Simulation summary

Crystal	Case	Theory	Remark	std. dev. over atoms of the initial-state Ga 2p BE shift [eV]
Al2O3 on GaAs(001) (As-term.)	mean line of the regular Ga atoms inside the GaAs in a stack	PBEsol on HSE06 geometries	one small model of the interface	0.04
HfO2 on GaAs(001) (Ga-term.)	mean line of the regular Ga atoms inside the GaAs in a stack	PBEsol on HSE06 geometries	one small model of the interface	0.05